DFT results

DFT (r2SCAN) gives the neutral lanthanum self-interstitial in LaCr$_{4}$Se$_{8}$ (space group R$\bar{3}$m) (26-atom cell) a density of states within about 0.4 eV of the Fermi level of 0.245 states/eV per atom, a spin polarisation near the Fermi level of 33.27 %, a net spin moment of the cell of 23.3 μB and a largest spin moment on one atom of 3.091 μB. hybrid DFT (HSE06) gives Pt$_{2}$GeBi (010) (space group Pbcm) (10.9 Å film) a density of states within about 0.2 eV of the Fermi level of 0.415 states/eV per atom. vdW-DF3-opt1 gives TaCu (110) (space group P4/nmm) (7.9 Å film) a density of states within about 0.2 eV of the Fermi level of 0.852 states/eV per atom. hybrid DFT (HSE06) predicts that an arsenic atom occupying an oxygen lattice site (site 1 of 2) in 6H-barium ruthenium trioxide (1 in 18) has a density of states within about 0.4 eV of the Fermi level of 0.280 states/eV per atom. hybrid DFT (HSE06) predicts that SrAg$_{2}$S$_{2}$ (space group P$\bar{3}$m1) has a mean electron effective mass of 0.21 m_e. r2SCAN+D3(BJ) predicts that a 2D sheet of cadmium(II) iodide (CdI$_{2}$) (space group P$\bar{3}$m1) (4 layers) has an electron affinity of 3.85 eV. DFT (PBEsol) predicts that BaCaLa (100) (space group P4/nmm) (5.9 Å film) has a surface energy of 0.60 J/m2. PET-OMat-S (machine-learned potential) gives Pb5GeSe6 (space group P-62m) an elastic Debye temperature of 158.4 K. DFT (PBEsol) gives Ta$_{2}$AgAl$_{3}$ (10$\bar{1}$0) (space group P6$_{3}$/mmc) (9.0 Å film) a density of states within about 0.2 eV of the Fermi level of 0.460 states/eV per atom. HISS predicts that Sc$_{4}$SbTe$_{3}$ (100) (space group I4/mmm) (8.7 Å film) has a density of states within about 0.2 eV of the Fermi level of 0.462 states/eV per atom. MS-PBEl gives a (110) surface slab of ScAu (about 14 Å thick, with Mn for the outermost Sc) a work function of 4.03 eV. HISS predicts that a neutral niobium antisite on the rhodium site in ScNbRuRh (space group F$\bar{4}$3m) (32-atom cell) has a density of states within about 0.4 eV of the Fermi level of 0.520 states/eV per atom. DFT (r2SCAN) gives MgZn$_{3}$Se$_{3}$Te (11$\bar{2}$0) (space group P3m1) (8.2 Å film) an ionization energy of 5.82 eV. DFT (LDA) gives a neutral scandium antisite on the ruthenium site in ScRu$_{2}$Ga$_{2}$ (space group P4/mbm) (30-atom cell, from the pure elements) (remark: doubtful: it includes the strain energy of another functional's geometry) a formation energy of 0.11 eV. DFT (PBEsol) predicts that Mn3Co4Pt (space group P-4m2) (remark: doubtful) has a lattice constant a of 3.577 Å and a lattice constant c of 7.076 Å. DFT (r2SCAN) gives SrCF (010) (space group C2/m) (4.1 Å film) an electron affinity of 1.25 eV.